Calculated properties

At the SevenNet-0 (machine-learned potential) level, Al1 Cu2 O1 Se3 Tl1 (space group P1, triclinic) shows a frequency of the lowest Γ-point optical mode (negative values denote imaginary frequencies) of 43.51 cm⁻¹.
At the GFN1-xTB (tight binding) level, ordered InP₀.₄As₀.₆ (space group I4̄m2, tetragonal) shows a frequency of the lowest Γ-point optical mode (negative values denote imaginary frequencies) of 12.94 cm⁻¹.
In the lab, Be1 O1 (P63mc) at ambient pressure shows a thermal conductivity of 209 W/(m K) (311 K) and a thermal conductivity of 240 W/(m K) (298 K). In the lab, Be1 O1 (bromellite, P63mc) at ambient pressure shows a thermal conductivity of 370 W/(m K) (in the basal plane). At the PBEsol level, Be1 O1 (space group P6₃/m, hexagonal) (6 GPa) shows a frequency of the lowest Γ-point optical mode (negative values denote imaginary frequencies) of 232.6 cm⁻¹, a mean phonon thermal conductivity κ_ph at a temperature of 300 K of 102.2 W/m-K, a κ_lat ⊥ c at 300 K of 66.43 W/m-K, a κ_L,c(300 K) of 173.6 W/m-K and an average lattice thermal conductivity of the isotopically pure crystal at 300 K of 102.5 W/m-K.
According to PET-OMAD-S (machine-learned potential), ordered In₀.₅Al₀.₅P₀.₇₅As₀.₂₅ (space group P4̄m2, tetragonal) (constrained to the In₂Ga₂P₃As lattice) has a frequency of the lowest Γ-point optical mode (negative values denote imaginary frequencies) of 48.78 cm⁻¹.
According to r2SCAN, SrGaAlTeSe3 (space group Aem2) has a frequency of the lowest Γ-point optical mode (negative values denote imaginary frequencies) of 45.10 cm⁻¹, an average electronic part of the relative permittivity of 5.784 and a long-wavelength refractive index n_∞ averaged over polarisation directions of 2.405.
According to r2SCAN, RuNiZnGa (space group F-43m) has a frequency of the lowest Γ-point optical mode (negative values denote imaginary frequencies) of 195.8 cm⁻¹, a λ of 0.113 and an electron mean free path (EMFP) at 300 K of 22.84 nm.
At the MACE-MPA-0 (machine-learned potential) level, Hf1 O6 Sc2 Zn1 (space group R3̄, rhombohedral) shows a frequency of the lowest Γ-point optical mode (negative values denote imaginary frequencies) of 114.3 cm⁻¹.
At the HSE06 level, Ge2 La2 Nb1 Ti1 (space group P4̄m2, tetragonal) shows a frequency of the lowest Γ-point optical mode (negative values denote imaginary frequencies) of 82.20 cm⁻¹.
At the SOGGA level, In2 N4 Sn1 Zn1 (space group I4̄2m, tetragonal) shows a frequency of the lowest Γ-point optical mode (negative values denote imaginary frequencies) of 123.3 cm⁻¹.
According to r2SCAN, Ir1 Ni5 (space group Cmmm, orthorhombic) has a frequency of the lowest Γ-point optical mode (negative values denote imaginary frequencies) of 146.2 cm⁻¹.
At the LDA level, Sb2 Sn1 Te4 (space group R3̄m, rhombohedral) (-2.4% biaxial strain parallel to (0001)) shows a frequency of the lowest Γ-point optical mode (negative values denote imaginary frequencies) of 38.24 cm⁻¹.
According to PBEsol, ordered In₀.₂₅Ga₀.₂₅Al₀.₅N (space group P4̄2m, tetragonal) (5 GPa) has a frequency of the lowest Γ-point optical mode (negative values denote imaginary frequencies) of 152.2 cm⁻¹, a mean phonon thermal conductivity κ_ph at a temperature of 300 K of 95.81 W/m-K, a κ_lat ⊥ c at 300 K of 103.9 W/m-K, a κ_L,c(300 K) of 79.64 W/m-K and an average lattice thermal conductivity of the isotopically pure crystal at 300 K of 98.23 W/m-K.
At the MACE-MPA-0 (machine-learned potential) level, Ni1 Rh2 (space group Immm, orthorhombic) shows a frequency of the lowest Γ-point optical mode (negative values denote imaginary frequencies) of 130.6 cm⁻¹.
At the HSE06 level, YZrAs (space group P4/nmm) shows a frequency of the lowest Γ-point optical mode (negative values denote imaginary frequencies) of 118.3 cm⁻¹.
At the HSE06 level, Ca1 Mg3 (space group Pm3̄m, cubic) (constrained to the Mg₃Y lattice) shows a frequency of the lowest Γ-point optical mode (negative values denote imaginary frequencies) of 153.5 cm⁻¹.
According to LDA, Cu1 O1 Sc1 Te1 (space group P4/nmm, tetragonal) has a frequency of the lowest Γ-point optical mode (negative values denote imaginary frequencies) of 65.17 cm⁻¹.
At the PBEsol level, ordered HgS₀.₂₅Se₀.₂₅Te₀.₅ (space group R3m, rhombohedral) (constrained to the Cd₄SSeTe₂ lattice) shows a frequency of the lowest Γ-point optical mode (negative values denote imaginary frequencies) of 15.18 cm⁻¹.
At the PBEsol level, Ba2HgCu (space group R3m) shows a frequency of the lowest Γ-point optical mode (negative values denote imaginary frequencies) of 47.82 cm⁻¹.
At the PET-OMAD-S (machine-learned potential) level, ordered Mg₀.₂₅Cd₀.₇₅S (space group R3m, rhombohedral) (-4.5% biaxial strain parallel to (101̄0)) shows a frequency of the lowest Γ-point optical mode (negative values denote imaginary frequencies) of 28.36 cm⁻¹.
According to PBEsol, Ca1 Pb1 Se2 (space group P4/mmm, tetragonal) has a frequency of the lowest Γ-point optical mode (negative values denote imaginary frequencies) of 50.28 cm⁻¹, a mean phonon thermal conductivity κ_ph at a temperature of 300 K of 4.505 W/m-K, a κ_lat ⊥ c at 300 K of 4.359 W/m-K, a κ_L,c(300 K) of 4.797 W/m-K and an average lattice thermal conductivity of the isotopically pure crystal at 300 K of 4.581 W/m-K.
At the SevenNet-0 (machine-learned potential) level, Mg2 Pd2 Y1 (space group I4/mmm, tetragonal) shows a frequency of the lowest Γ-point optical mode (negative values denote imaginary frequencies) of 73.30 cm⁻¹.
At the PBEsol level, C1 O2 Ti6 (space group P3̄1m, trigonal) shows a frequency of the lowest Γ-point optical mode (negative values denote imaginary frequencies) of 167.9 cm⁻¹.
At the PBEsol level, Ba1 N2 Ti1 (space group I4̄2d, tetragonal) (5 GPa) shows a frequency of the lowest Γ-point optical mode (negative values denote imaginary frequencies) of 83.52 cm⁻¹, an average electronic part of the relative permittivity of 7.978, a long-wavelength refractive index n_∞ averaged over polarisation directions of 2.825 and a birefringence n_∥ − n_⊥ relative to the optic axis of -0.202.
At the CAM-B3LYP level, Ag1 Au1 Ba2 O4 (space group C2/m, monoclinic) shows a frequency of the lowest Γ-point optical mode (negative values denote imaginary frequencies) of 49.10 cm⁻¹.
At the PET-MAD-S 1.6 (machine-learned potential) level, ordered LiAlSe₁.₅Te₀.₅ (space group C2, monoclinic) shows a frequency of the lowest Γ-point optical mode (negative values denote imaginary frequencies) of 69.48 cm⁻¹.
According to HSE06, O6 Sc1 Ta1 Zr1 (space group P4₂nm, tetragonal) (ε_biax = +2.4% in the (001) plane, all other strains zero) has a frequency of the lowest Γ-point optical mode (negative values denote imaginary frequencies) of 50.84 cm⁻¹.
According to PBEsol, Ta2Si (space group I4/mcm) (-1.2% uniaxial strain along [100]) has a frequency of the lowest Γ-point optical mode (negative values denote imaginary frequencies) of 107.1 cm⁻¹.
At the LDA level, B2CSe (space group I-42d) shows a frequency of the lowest Γ-point optical mode (negative values denote imaginary frequencies) of 244.0 cm⁻¹.
At the r2SCAN level, Au1 Cu1 Rb2 Se2 (space group C2/m, monoclinic) shows a frequency of the lowest Γ-point optical mode (negative values denote imaginary frequencies) of 25.76 cm⁻¹, an average electronic part of the relative permittivity of 4.435 and a long-wavelength refractive index n_∞ averaged over polarisation directions of 2.106.
According to r2SCAN, ordered PbGeS₀.₅Te₁.₅ (space group R3m, rhombohedral) has a frequency of the lowest Γ-point optical mode (negative values denote imaginary frequencies) of 26.91 cm⁻¹.
At the PET-MAD-S 1.6+D3(BJ) (machine-learned potential) level, YHAt2 (space group P63/mmc) shows a frequency of the lowest Γ-point optical mode (negative values denote imaginary frequencies) of 15.53 cm⁻¹.
According to r2SCAN, Ba2 La1 Nb1 O6 (space group C2/m, monoclinic) (uniaxial [010] strain of +2%) has a frequency of the lowest Γ-point optical mode (negative values denote imaginary frequencies) of 41.39 cm⁻¹, an average electronic part of the relative permittivity of 4.479 and a long-wavelength refractive index n_∞ averaged over polarisation directions of 2.116.